First-principles data

Formula  Symmetry  Case  Method  Result
NbC  P63/mmc  (11-20) surface, 4.7 Å film  DFT (PBEsol)  mean NN distance 2.126 Å; film thickness measured between the outermost atomic centers 3.112 Å; minimum distance between any two atoms 2.095 Å
ordered Sn0.5Si0.5O2(100) slab  Pmn21  slab thickness = 5.9 Å  DFT (PBEsol)  γ_surf 0.96 J m-2
Ge2SSe  -  neutral S vacancy in a sheet, 36-atom cell, from the pure elements  DFT (PBEsol)  E_f 2.14 eV
AlV2Re  Fm-3m  -  DFT-LDA  electronic DOS in a window of about ±0.4 eV centered on the Fermi energy 1.125 states/eV per atom; ΔH_mix relative to AlRe3 (Fm-3m) and AlV3 (Fm-3m) -154.0 meV atom⁻¹
GaInAl2TeSe3  Cm  -  HSEsol  calculated Eg 1.56 eV
AlYSi(110) slab  Cmcm  slab thickness = 7.5 Å  DFT (PBE)  electronic DOS in a window of about ±0.2 eV centered on the Fermi energy 0.575 states/eV per atom
Ge2SiN4  Pm  neutral N vacancy (site 8 of 8), 42-atom simulation cell  r2SCAN meta-GGA  calculated largest energy gap near the Fermi level 1.009 eV; calculated E_gap (HOMO-LUMO) 0.440 eV
PdFe(10-10) slab  P63/mmc  slab thickness = 4.6 Å  DFT (PBEsol)  mean NN distance 2.511 Å; film thickness measured between the outermost atomic centers 3.383 Å; minimum distance between any two atoms 2.448 Å
NiCoPd6  P4/mmm  -  LDA (VWN)  calculated Eg 0.00 eV
vacancy-ordered double perovskite Rb2ZrCl6  Fm-3m  -  PET-OMat-S (machine-learned potential)  formation energy from the elements -2.16 eV per atom
SnGeS2Te2  -  2D slab  r2SCAN meta-GGA  calculated Eg 0.00 eV
chalcopyrite ZnSiAs2  -  neutral Zn-on-Si antisite defect, -1% biaxial epitaxial strain on (001) (ordered-phase indexing), 32-atom simulation cell  DFT (PBEsol)  average outward displacement of the defect's nearest neighbors 0.048 Å; maximum atomic displacement in the host lattice 0.103 Å
CoIrGeSi(100) slab  P21  slab thickness = 18.4 Å  r2SCAN+rVV10  WF 4.67 eV
B2 TiRu  Pm-3m  (110) surface, 8.7 Å film  DFT (PBE)  electronic DOS in a window of about ±0.2 eV centered on the Fermi energy 0.738 states/eV per atom
ScCuAsCl  R3m  2D slab, 2 ML  PBE+D3(BJ)  calculated Eg 0.00 eV
B12AsP  R3m  Si-for-B substitution (site 1 of 4), sublattice concentration 1/48  DFT (PBEsol)  calculated largest energy gap near the Fermi level 2.075 eV; calculated E_gap (HOMO-LUMO) 0.000 eV